Calculated properties

W2Mo3S9Se in Cm, sheet, 2 layers by rVV10 → mean electron effective mass 0.46 electron masses